[DFT-r2SCAN] TiTaSiGe (space group Pmm2), under uniaxial strain of -1% in the [010] direction: electronic density of states near the Fermi level (within about 0.2 eV) = 0.459 states/eV per atom, energy relative to the unstrained structure = 0.373 meV/atom, uniaxial stress (tension positive) = -0.868 GPa
[optB88-vdW] NbTiSiGe (space group Pmmm), at a pressure of 5 GPa: electronic density of states near the Fermi level (within about 0.2 eV) = 0.590 states/eV per atom, avg. Fermi velocity vF = 4.761 10⁵ m/s
[r2SCAN+D3(BJ)] CdZnCl2Br2 (space group Cm), +2% equibiaxial strain in (100) (remark: doubtful): reciprocal of the direction-averaged inverse hole effective mass = 1.429 m0
[DFT-PBEsol] Re3Rh5 intermetallic (space group Pmm2): E_f = -0.11 eV per atom